## H-terminated Si(100)-(2×1) (one H per dimer atom), In atom (in CH3In; bonded to C, and to 2 Si of the surface) of reacted InMe3 (split into CH3In (on Si) and 2 × CH3 (on Si)), θ = 0.85 nm⁻²
HSE06 ΔSCF on r2SCAN+rVV10 geometries results
remark: its lab check passed, but had no case like this; its calibration, in a metal, may not carry over; other products may be lower
In 3d5/2 core-level binding energy (CLBE, from the surface's pre-adsorption vacuum level, aligned to one measured peak): 449.14 eV

## clean (0001) surface of ruthenium, In atom (in C2H6In; bonded to 2 C, and to 3 Ru of the surface) of the adsorbed product of the step InMe3 → InMe2* + Me*, θ = 0.99 nm⁻²
r2SCAN ΔSCF on r2SCAN+rVV10 geometries results
remark: its lab check passed, but had no case like this; its calibration, in a metal, may not carry over; the product may have lower forms
E_B(In 3d5/2) (E_F = 0, calibrated to one experimental line): 443.42 eV

## clean (110) surface of molybdenum, In atom (bonded to 4 Mo of the surface) of reacted InCl3 (split into In (on Mo) and 3 × Cl (on Mo)), θ = 0.89 nm⁻²
RPBE ΔSCF on r2SCAN+rVV10 geometries results
remark: its lab check passed, but had no case like this; its calibration, in a metal, may not carry over; other products may be lower
E_B(In 3d5/2) (E_F = 0, calibrated to one experimental line): 443.31 eV

## pristine InP (110) facet
PBEsol ΔSCF on r2SCAN+rVV10 geometries results
remark: its calibration, in a metal, may not carry over
vacuum-referenced In 3d5/2 XPS binding energy of the interior component at a depth of roughly 4 Å (calibrated to a single measured peak): 449.12 eV